DFT (r2SCAN) predicts that Rb3Ag2F6 (I4/mmm, no. 139) has a rigidity modulus of 16 GPa and a Young's modulus (Y) of 43 GPa.
r2SCAN, for the best-conducting or the mean polarisation predicts that ThAuSi (P-6m2) has an interband onset energy (interband ε₂ = 1, best-conducting or average polarisation) of 0.56 eV.